DFT results

| crystal | symmetry | theory | lattice parameter a [Å] | lattice parameter c [Å] | experimental value |
|---|---|---|---|---|---|
| ScFe4P2 | P42/mnm, #136 | r2SCAN meta-GGA | 7.207 | 3.523 | a = 6.962, c = 3.622 Å (Fe4ZrSi2 type) |